Calculated properties

SrYPt2P2 (P-3m1), (11-20) surface, 4.1 Å film
functional: r2SCAN meta-GGA
mean nearest-neighbour (NN) spacing: 2.507 Å
separation of the film's two opposite outermost atomic planes: 2.611 Å
shortest interatomic contact: 2.298 Å

orthorhombic chromium oxide (Cr$_{2}$O$_{3}$) (Immm), (010) facet, slab thickness = 7.7 Å
functional: r2SCAN meta-GGA
remark: not the ground state
mean nearest-neighbour (NN) spacing: 1.947 Å
separation of the film's two opposite outermost atomic planes: 6.211 Å
shortest interatomic contact: 1.911 Å

tetragonal Br1 Cl5 Cs2 Ge1 (I4mm), (100) facet, slab thickness = 14.7 Å
functional: HSE06 hybrid DFT
mean nearest-neighbour (NN) spacing: 2.620 Å
separation of the film's two opposite outermost atomic planes: 14.41 Å
shortest interatomic contact: 2.276 Å

hexagonal Ge2 Hf3 Si1 Ti3 (P$\bar{6}$2m), (10$\bar{1}$0) facet, slab thickness = 18.1 Å
functional: r2SCAN meta-GGA
mean nearest-neighbour (NN) spacing: 2.645 Å
separation of the film's two opposite outermost atomic planes: 16.57 Å
shortest interatomic contact: 2.514 Å

ScSbS3 (P21/m), sheet, 2 layers
functional: r²SCAN+D3(BJ)
mean nearest-neighbour (NN) spacing: 2.546 Å
thickness excluding van der Waals radii: 15.27 Å
average spacing between neighboring layers: 9.110 Å

triclinic Fe-Pd-Ni compound Fe$_{4}$PdNi$_{7}$ (P$\bar{1}$), (001) facet, slab thickness = 6.1 Å
functional: r2SCAN meta-GGA
mean nearest-neighbour (NN) spacing: 2.437 Å
separation of the film's two opposite outermost atomic planes: 4.251 Å
shortest interatomic contact: 2.421 Å

Pt2Cu (R-3m), (10-11) surface, 11.6 Å film
functional: r2SCAN meta-GGA
mean nearest-neighbour (NN) spacing: 2.563 Å
separation of the film's two opposite outermost atomic planes: 9.142 Å
shortest interatomic contact: 2.549 Å

tetragonal Mo-Ir compound MoIr$_{8}$ (I4/mmm), (100) facet, slab thickness = 12.2 Å
functional: r2SCAN meta-GGA
mean nearest-neighbour (NN) spacing: 2.630 Å
separation of the film's two opposite outermost atomic planes: 10.68 Å
shortest interatomic contact: 2.581 Å